rMS-RPBEl gives NbPd₅ (space group C2/m) a DOS within ~0.4 eV of EF of 0.788 states/eV per atom.

PET-MAD-S 1.6 (machine-learned potential) gives Nb₆Ag₃Hg (space group Amm2) a volume per atom of 18 Å³/atom.

r2SCAN+SOC predicts that Hf₃Ag (space group Pm-3n) has a DOS within ~0.4 eV of EF of 1.006 states/eV per atom.

DFT (PBEsol) predicts that the (110) surface of NiAu₄Cu₅ (space group P4/mmm) (4.1-Å-thick slab) has a DOS within ~0.2 eV of EF of 0.642 states/eV per atom.

PET-OMat-S (machine-learned potential) predicts that Al substituting for Si in LaRh6Si3Sb (space group P-6m2) (1 in 9) has a substitution energy E_sub of 0.2 eV.

HSE06 hybrid DFT gives LaAuS₂ (space group Pmma) a unit-cell parameter a of 5.961 Å, a b lattice parameter of 5.855 Å, a c of 5.834 Å, a D_calc of 6.524 g/cc, an average distance from each atom to its closest neighbor of 2.624 Å and a min. internuclear distance of 2.331 Å.

HSE06 hybrid DFT predicts that Te substituting for Ta (Te(Ta)) in orthorhombic LaTaO₄ (1 out of 4) has a calculated width of the largest electronic gap close to EF of 2.018 eV, a calculated HOMO-LUMO gap of 1.092 eV, a total spin magnetic moment of the cell of 1 Bohr magnetons and a largest atomic spin magnetic moment of 0.181 Bohr magnetons.

r2SCAN meta-GGA predicts that La₄NiPt₅Mn₂Si₈ (space group Fmm2) has a DOS within ~0.4 eV of EF of 0.422 states/eV per atom, a degree of spin polarisation around EF of 7.08 %, a largest atomic spin magnetic moment of 3.719 Bohr magnetons and a mixing energy relative to La₂Ni₃MnSi₄ and La₂Pt₃MnSi₄ in the P-4m2 structure of -8.808 meV per atom.

SevenNet-0 (machine-learned potential) predicts that Ca2Ti2SnO8 (space group C2/m) has a Voigt–Reuss–Hill shear modulus of 40.19 GPa, a VRH Young's modulus of 107.9 GPa, a Hill-averaged Poisson ratio of 0.342, a vL (polycrystal) of 6.410 km s⁻¹, an isotropic aggregate VS of 3.140 km s⁻¹ and a Debye temperature (elastic) of 443.8 K.

N12 gives Zr substituting for Sr (Zr(Sr)) in SrCu₂O₂ (space group I4₁/amd) (1 out of 6) a calculated HOMO-LUMO gap of 0.207 eV.

PET-MAD-S 1.6 (machine-learned potential) gives CaPb3O2Po2 (space group Imma) a volume per atom of 27 Å³/atom.

DFT (PBEsol) predicts that the (010) surface of PdPt₃Ge₂ (space group Pmc2₁) (15.2-Å-thick slab) has a workfunction of 5.0 eV.

v2-sregTM predicts that the (010) surface of La₃Ga₃Ge (space group Imm2) (11.1-Å-thick slab) has a DOS within ~0.2 eV of EF of 0.801 states/eV per atom.

BEEF-vdW predicts that Cu3Au-type PtNi₃ has a DOS within ~0.4 eV of EF of 1.477 states/eV per atom, a degree of spin polarisation around EF of -55.07 % and a largest atomic spin magnetic moment of 0.680 Bohr magnetons.

r2SCAN+SOC gives a neutral vacant Se site (Vac(Se)) (site 3 of 3) in HgZn₅Se₃Te₃ (space group P3m1) (36-site supercell, all Δμ = 0 relative to the elemental phases) (remark: doubtful: it includes the strain energy of another functional's geometry) a defect formation enthalpy ΔHf of 2.1 eV.

DFT (PBEsol) gives the (0001) surface of Fe₃Pt (space group R-3m) (4.3-Å-thick slab) a net magnetic moment μ of 2.3 μ_B/atom.

DFT (PBEsol) gives the (001) surface of Fe₆Co (space group I4/mmm) (9.8-Å-thick slab) a calculated bandgap energy of 0.0 eV.

r2SCAN+rVV10 gives a sheet of Hf3Zr2S2Se8 (space group Cm) (1 layer) a calculated bandgap energy of 0.9 eV.

r2SCAN meta-GGA predicts that Ga substituting for In (Ga(In)) (site 1 of 2) in MgIn₂HfO₆ (space group R3) (1 out of 8) has a substitution energy E_sub of -0.3 eV.

r2SCAN meta-GGA gives GaAl₂B₂P₄N (space group Imm2) a mean nearest-neighbor distance dNN(P) of 2.055 Å.

HSE06 hybrid DFT predicts that the (010) surface of ZrCoGe (space group Pnma) (7.8-Å-thick slab) has a workfunction of 4.3 eV.

HISS gives a thin (110)-oriented layer of CdSiSb₂ (≈9-Å-thick layer with the outermost Sb substituted by Bi, indices in the ordered crystal's lattice basis) an EA of 4.2 eV.

TM gives Ti₅S₄ (space group I4/m) (remark: doubtful: it includes the strain energy of another functional's geometry) an E_form of -1.4 eV atom⁻¹.

DFT-LDA gives Sb substituting for Cd in K2CdSn (space group Cmcm) (1 in 8) a calculated HOMO-LUMO gap of 0.000 eV.

DFT (PBEsol) gives the (110) surface of TiPtAu (space group I4mm) (9.4-Å-thick slab) a DOS within ~0.2 eV of EF of 0.552 states/eV per atom.

DFT (PBEsol) predicts that Sr₂Pd₂In₃ (space group C2/m) has a bulk modulus B0 of 57 GPa.

WC predicts that Ti substituting for Cu (Ti(Cu)) in CuBC₄N₄ (space group P-43m) (1 out of 4) has a total spin magnetic moment of the cell of 0.999 Bohr magnetons and a largest atomic spin magnetic moment of 0.568 Bohr magnetons.

rVV10 gives As substituting for Se (site 2 of 4) in TaWSe2Te2 (space group P3m1) (1 in 12) a substitution energy E_sub of 1.5 eV.

optB86b-vdW predicts that the (100) surface of Rb₂UO₄ (space group I4/mmm) (10.8-Å-thick slab) has an EA of 2.5 eV.

r2SCAN meta-GGA gives BaLaPd₂P₂ (space group P-3m1) an E_form of -1.3 eV atom⁻¹.

vdW-DF-cx gives Nb₆C₃N (space group R3) a DOS within ~0.4 eV of EF of 0.448 states/eV per atom.

r2SCAN meta-GGA gives Hf₇ZrFe₂Ni₂As₄ (space group Cm) a mean separation ⟨d⟩ between zirconium and its 7 closest neighbors of 2.799 Å and a mean separation ⟨d⟩ between hafnium and its 7 closest neighbors of 2.773 Å.